DFT results

NaCl-type magnesium selenide was studied in r2SCAN+rVV10, where its modulus of rigidity equals 48 GPa and its elastic modulus equals 116 GPa.
Within r2SCAN, the (10-10) facet of La3AsS3 (space group R3c) is found to have a surface energy γ of 0.84 J/m2.
Eu2MoO6 (space group C2/c) was studied in r2SCAN, where its formation enthalpy equals -2.83 eV atom⁻¹.
Within r2SCAN, the (1 1 0) facet of Y2BiInS6 (space group Ibca) is found to have a surface energy γ of 0.51 J/m2.
BiTeS (space group C2/m) was studied in r2SCAN+rVV10, where its total magnetic moment per atom equals 0.00 μ_B/atom.
Within r2SCAN, IrGaGe (space group F-43m) is found to have an average volume per atom of 17.1 Å³ per atom.
Cu14MgO16 (space group P1) was studied in r2SCAN+U+rVV10, where its highest magnetic moment on any atom equals 0.64 μ_B, its saturation magnetic polarisation J_s equals 0.00 T, its abs(P(E_F)) equals 0.00 % and its ferromagnetic stabilization energy relative to the lowest competing magnetic order equals -46 meV per magnetic atom.
Within r2SCAN, Cs13Pd5C12 (space group R-3) (remark: the magnetic order is undecided) is found to have a highest magnetic moment on any atom of 0.04 μ_B and a saturation magnetic polarisation J_s of 0.01 T.
The (21-30) facet of C14 YRu2 was studied in r2SCAN, where its surface energy γ equals 2.02 J/m2.
Within r2SCAN+rVV10, CsCaYTe3 (space group P21/m) is found to have a crystal density of 4.84 g/cm³, a decomposition energy (negative if stable) of 33 meV per atom and a cohesion energy of 4.20 eV atom⁻¹.
Cd14TiTe16 (space group P-421m) was studied in r2SCAN+rVV10, where its modulus of rigidity equals 12 GPa and its elastic modulus equals 33 GPa.
Within r2SCAN, LiBe2GaSe4 (space group I-4) is found to have a crystal density of 4.32 g/cm³, a decomposition energy (negative if stable) of 32 meV per atom and a cohesion energy of 3.73 eV atom⁻¹.
Within r2SCAN, the (1 1 1) facet of Gd2MgHfO6 (space group Ibca) is found to have an electron affinity E_ea calculated with a semilocal XC functional of 1.98 eV and an E_vac − E_VBM (semilocal DFT) of 5.92 eV.
Within r2SCAN, the (0 0 1) facet of Pd3PbSn5 (space group P4/nmm) is found to have a work function φ of 4.07 eV.
Na4Ni7O16 (space group P-1) was studied in r2SCAN+U, where its total magnetic moment per atom equals 0.00 μ_B/atom.
CoIrGe (space group Pnma) was studied in r2SCAN, where its average volume per atom equals 13.1 Å³ per atom.
Ge5O8 (space group P21/c) was studied in r2SCAN, where its incompressibility equals 56 GPa.
4H-aluminum nitride (space group P63mc) was studied in r2SCAN, where its crystal density equals 3.27 g/cm³, its decomposition energy (negative if stable) equals 13 meV per atom and its cohesion energy equals 5.81 eV atom⁻¹. Experimentally, AlN (wurtzite, P63mc) has a density of 3.3 g/cm³ (298 K) and a cohesive energy of 5.835 eV per atom.
Within r2SCAN+rVV10, Hf8Tl3Pb3B4Bi2 (space group P-6m2) is found to have an average volume per atom of 21.6 Å³ per atom.
EuGe16Te31 (space group P1) was studied in r2SCAN+rVV10, where its crystal density equals 5.46 g/cm³, its decomposition energy (negative if stable) equals 53 meV per atom and its cohesion energy equals 3.10 eV atom⁻¹.
Within r2SCAN, Ag21Hg3Si7BO32 (space group R3) (remark: the magnetic order is undecided) is found to have a highest magnetic moment on any atom of 0.19 μ_B, a saturation magnetic polarisation J_s of 0.08 T, an abs(P(E_F)) of 63 % and a ferromagnetic stabilization energy relative to the lowest competing magnetic order of 3.3 meV per magnetic atom.
The (12-38) facet of LiScRh4Ga2 (space group R-3m) was studied in r2SCAN, where its work function φ equals 3.98 eV.
Within r2SCAN, ordered K0.25Li0.75NbO2 (space group P-3m1) is found to have a theoretical energy band gap of 1.80 eV.
Within r2SCAN, RbBa2Sr2Ca2H5S4 (space group C2/m) is found to have a crystal density of 3.31 g/cm³, a decomposition energy (negative if stable) of 36 meV per atom and a cohesion energy of 3.72 eV atom⁻¹.